Simulation summary

crystal & space group & method & result \\
\hline
Fe$_3$Zr & P6$_3$/mmc & r2SCAN & volume 14.4 Å³/atom \\
Hg2Cd2ZnSe5 & I-4m2 & r2SCAN+rVV10 & computed E$_g$ 0.28 eV \\
Zr3Zn3N & Fd-3m & r2SCAN & modulus of rigidity 87 GPa; Young's modulus 216 GPa \\
MnO$_{32}$Zr$_{15}$ & P1 & r2SCAN & volume 11.2 Å³/atom \\
normal spinel Ga$_2$MgO$_4$ & - & HSE06 & magnetic moment per atom 0.00 μB/atom \\
BiGa$_2$Sr$_5$ & I4/mcm & r2SCAN+rVV10 & maximum on-site magnetic moment 0.09 μ_B; magnetisation μ$_{0M}$ 0.09 T; abs((N_↑ − N_↓)/(N_↑ + N_↓)) at E$_F$ 40 % \\
Bi$_7$AlGe$_8$Te$_{20}$ & #156 & r2SCAN+D4 & calculated density 6.86 g cm⁻³; energy relative to competing phases 54 meV/atom \\
Bi$_7$Lu$_8$NbO$_{32}$ & C2 & r2SCANh & E$_f$ -2.32 eV per atom \\